Simulation summary

| formula | symmetry | method | remark | energy relative to the F-43m ordering [meV/atom] |
|---|---|---|---|---|
| TaCoSi | P4₂/mmc | DFT-LDA | doubtful: it includes the strain energy of another functional's geometry | 418.8 |